DFT results

compound  case  theory  result
intermediate in the aqueous cleavage of the Si-Cl bond of Si(SiH3)3-Cl (a cluster model of silicon after a halogen's etch) by HO2⁻ (keeping its O-O bond)  3 further explicit waters, etchant at 1 mol/L, associative path; at this point: adduct  ωB97M-V/SMD//B3LYP-D4  Si-Cl Wiberg bond order (bond to the leaving group) 0.21; IAO atomic charge at the Si centre 0.40 e; leaving-chlorine IAO charge -0.72 e; Si-O Wiberg bond order (new bond) 0.55
second transition state in the aqueous cleavage of the Si-Cl bond of SiH(SiH3)2-Cl (a cluster model of silicon after a halogen's etch) by HF  3 further explicit waters, etchant at 1 mol/L, associative path; at this point: H transfer  ωB97M-V/SMD//B3LYP-D4  Si-Cl Wiberg bond order (bond to the leaving group) 0.20; IAO atomic charge at the Si centre 0.65 e; leaving-chlorine IAO charge -0.68 e